{"formula": "CaCu3Si2", "sg": "#191", "xc": "r2SCAN", "density of states within about 0.2 eV of the Fermi level [states/eV per atom]": 0.344, "shear modulus (Hill average) [GPa]": 54.33, "Young's modulus (Hill average) [GPa]": 138.6, "elastic constant C11 [GPa]": 156.8, "elastic constant C12 [GPa]": 68.22, "elastic constant C13 [GPa]": 60.03}
{"formula": "B3In4P7", "sg": "#44", "case": "under 3 GPa pressure", "xc": "HSE06", "theoretical band gap [eV]": 1.08}
{"formula": "Ba2GeS3", "sg": "#15", "xc": "PBEsol", "remark": "doubtful", "hole mass (harmonic mean over directions) [m_e]": 1.416}
{"formula": "CdHgZn2Te4", "sg": "Cm", "case": "+1% biaxial strain in the (001) plane", "xc": "HSE06@PBE", "theoretical smallest direct gap [eV]": 1.005}